Computed values

Within DFT-PBEsol, Mo3Ta3W (R3m) (-2.25% biaxial strain parallel to (0001)) (remark: doubtful: the k-mesh, or the interpolation on it, may be too coarse) is found to have a density of states within about 0.2 eV of the Fermi level of 0.466 states/eV per atom.

Within DFT-r2SCAN, HgSe2Zn (R-3m) (lattice fixed to that of PbZnSe2) is found to have a density of states within about 0.2 eV of the Fermi level of 0.382 states/eV per atom.

Within DFT-r2SCAN, B2 InPd (under 6 GPa pressure) is found to have a density of states within about 0.2 eV of the Fermi level of 0.297 states/eV per atom and a mean Fermi velocity of 11.48 10⁵ m/s.

Within DFT-PBE, GeSiV (F222) is found to have a density of states within about 0.2 eV of the Fermi level of 0.602 states/eV per atom.